First-principles data

[r²SCAN] ordered Hf0.5Ti0.5Ge2 (No. 12), Zr incorporated on the Ti sublattice, 1 in 6: substitution energy = -0.36 eV
[r²SCAN] Ni-Zn compound Ni3Zn4 (No. 176), In incorporated on the Zn sublattice (next to 9 Ni and 3 Zn), 1 in 16: substitution energy = 0.32 eV
[r²SCAN] AcAuAsH (P3m1), Ni substituting for Au, 1 in 8 (remark: doubtful): substitution energy = -0.38 eV
[GGA-PBEsol] LaY2ScP4 (P2/m), Sn substituting for P (next to 1 La, 2 Sc and 3 Y), 1 in 16: substitution energy = 2.44 eV
[HSE] Ti3Al (P63/mmc), Y substituting for Ti, 1 in 18 (remark: doubtful: it includes the strain energy of another functional's geometry): substitution energy = 1.43 eV
[SOGGA] WV2O6 (P42/mnm), Sn substituting for V, 1 in 8 (remark: doubtful: it includes the strain energy of another functional's geometry): substitution energy = 2.49 eV
[LDA] Mo-Fe-Ir compound MoFeIr6 (No. 123), Nb incorporated on the Mo sublattice, 1 in 4 (remark: not the ground state; doubtful: it includes the strain energy of another functional's geometry): substitution energy = -0.92 eV
[HSE06+D3(BJ)] ordered In0.25Ga0.75S (No. 160), Sn incorporated on the Ga sublattice (site 1 of 3), 1 in 12 (remark: doubtful: it includes the strain energy of another functional's geometry): substitution energy = 2.22 eV
[GGA-PBEsol] Nb-Au compound NbAu2 (No. 191), Al incorporated on the Nb sublattice, 1 in 9 (remark: doubtful): substitution energy = 0.64 eV
[PET-OMat-S (machine-learned potential)] orthorhombic AgCNS, W incorporated on the Ag sublattice, 1 in 8: substitution energy = 2.81 eV
[GGA-PBEsol] HfZr5N5 (hafnium zirconium nitride) (No. 2), Mo incorporated on the Zr sublattice (site 3 of 3), 1 in 15: substitution energy = 2.53 eV
[r²SCAN+D3(BJ)-ATM] CsB2TaO6 (No. 31), S incorporated on the O sublattice (site 1 of 4), 1 in 24: substitution energy = 3.33 eV
[HSE] chalcopyrite MgSiAs2, Lu incorporated on the Mg sublattice, 1 in 16 (remark: doubtful: it includes the strain energy of another functional's geometry): substitution energy = 0.67 eV
[r²SCAN+SOC] HfNb4MoN6 (hafnium niobium molybdenum nitride) (No. 146), Bi incorporated on the Hf sublattice, 1 in 4 (remark: doubtful: it includes the strain energy of another functional's geometry): substitution energy = 8.65 eV
[r²SCAN+rVV10+SOC] NbW3Se6Te2 (No. 6), Mo incorporated on the W sublattice (site 1 of 3), 1 in 6 (remark: doubtful: it includes the strain energy of another functional's geometry): substitution energy = -0.58 eV
[GGA-PBEsol] Rb2PdN2O4Cl2 (Cmce), S substituting for O, 1 in 16: substitution energy = 1.99 eV
[GGA-PBEsol] Sr2Zn4AlSn3 (P-4m2), Y substituting for Sr, 1 in 8: substitution energy = 0.36 eV
[HSE] stannite-type Cu2HgGeS4, Pb incorporated on the Cu sublattice, 1 in 8 (remark: doubtful: it includes the strain energy of another functional's geometry): substitution energy = 2.18 eV
[r²SCAN] NiAs-type AlAs, N incorporated on the As sublattice, 1 in 24 (remark: doubtful): substitution energy = -0.07 eV
[rVV10] HfZrTiTe6 (P3m1), Ta substituting for Hf, 1 in 4: substitution energy = 1.63 eV
[PET-OMat-S (machine-learned potential)] MgCu4Sn-type MgLaNi4, Cd incorporated on the Mg sublattice, 1 in 4: substitution energy = 0.29 eV
[r²SCAN] T′-La2CuO4, Na incorporated on the La sublattice, 1 in 10: substitution energy = 9.13 eV
[HSE06+D3(BJ)] Y2CBr2 (R-3m), As substituting for C, 1 in 7 (remark: doubtful: it includes the strain energy of another functional's geometry): substitution energy = -1.78 eV
[optPBE-vdW] marcasite-type CoSe2, Ni incorporated on the Co sublattice, 1 in 8 (remark: doubtful: it includes the strain energy of another functional's geometry): substitution energy = 0.18 eV